orthorhombic Cs2Te5 [Cmcm]
functional: r²SCAN+rVV10
effective mass of electrons along the crystallographic b axis: 0.14 m₀
c-axis electron effective mass: 0.89 m₀
m_e*[100]: 3.6 m₀

triclinic Rh7Ir4Pt [P-1]
functional: r²SCAN
Drude plasma frequency: 6.52 eV
Fermi-surface rms average of v_F: 4.61 ×10⁵ m/s
bulk resistivity × electron mean free path: 5.83 ×10⁻¹⁶ Ω m²
smallest principal plasma frequency: 5.60 eV
ω_p,max: 7.31 eV
figure of merit ρλ along the optimal transport axis: 4.82 ×10⁻¹⁶ Ω m²

orthorhombic YPt3O6 [Cmmm]
functional: r²SCAN
volume per atom: 12.3 Å³ per atom

NdTeF [P4/nmm]
functional: r²SCAN shifted to the HSE06 gap
n(0): 2.83
electronic dielectric constant: 7.98
RI at 589 nm: 3.10
static electronic birefringence: 0.264
optical anisotropy Δn (589 nm): 0.299
E_onset (direct absorption, α = 1/μm): 1.40 eV

cubic ordered VW0.5Mo0.5 [Fm-3m]
functional: r²SCAN
elastic shear modulus: 63.4 GPa
E-modulus: 175 GPa
transverse contraction ratio: 0.38
density: 11 g/cm^3
modulus of hydrostatic compression: 248 GPa
universal anisotropic index: 1.2

LaAs2 [Cmce]
functional: r²SCAN+rVV10
first-neighbor distance r(As–As): 2.40 Å
nearest-neighbour La–As distance: 2.99 Å

triclinic C20H26CuN4O8 [P-1]
functional: r²SCAN+rVV10
mean N Bader volume: 11.5 Å3
mean H Bader volume: 5.7 Å3
mean Cu Bader volume: 10.9 Å3
mean C Bader volume: 9.1 Å3
mean O Bader volume: 16.3 Å3

hexagonal LaMgRu [P-62m]
functional: r²SCAN
nearest-neighbour Mg–Ru distance: 2.75 Å
nearest-neighbour La–Ru distance: 3.05 Å

trigonal ZnScInF6 [P312]
functional: r²SCAN shifted to the HSE06 gap
E_onset (direct absorption, α = 1/μm): 5.08 eV
calculated optical absorption onset relative to E_g: 0.20 eV
E_onset (direct absorption, α = 10/μm): 5.30 eV
α_dir(589 nm): 0.00 per μm
theoretical maximum power conversion efficiency of a 0.5 μm thick solar cell from direct absorption: 0.0 %

tetragonal SrMg6Sn2 [P4/mmm]
functional: r²SCAN
volume per atom: 25.8 Å³ per atom

orthorhombic Dy5Ni2In4 [Pbam]
functional: r²SCAN
electron occupation of the 5p subshell per indium atom: 2.3
band center ε_5p − E_F of occupied In states: -2.21 eV

monoclinic calcium magnesium tungstate (Ca2MgWO6) [C2/m]
functional: HSE06
calculated minimum direct band gap: 4.68 eV
calculated band gap in the presence of spin-orbit coupling: 4.62 eV
calculated lowest direct bandgap including spin-orbit interaction: 4.65 eV

orthorhombic ScCuZn4 [Pmma]
functional: r²SCAN
E_f: -0.23 eV atom⁻¹

cubic Ir2CuSn [Fm-3m]
functional: r²SCAN
real part of the dielectric constant at a wavelength of 633 nm: -1.0
Im(ε) at 633 nm: 19

monoclinic Ba3Ga2Te6 [C2/c]
functional: r²SCAN+rVV10
occupied Te 5s band center relative to the valence band maximum: -10.40 eV
electron occupation of the 5p subshell per tellurium atom: 4.8
occupied Te 5p band center relative to the valence band maximum: -1.76 eV

triclinic C18H32Cl2N2O4 [P-1]
functional: r²SCAN+rVV10
electron occupation of the 2p subshell per nitrogen atom: 3.1
occupied N 2p band center relative to the valence band maximum: -7.27 eV
electron occupation of the 3p subshell per chlorine atom: 5.1
occupied Cl 3p band center relative to the valence band maximum: -3.58 eV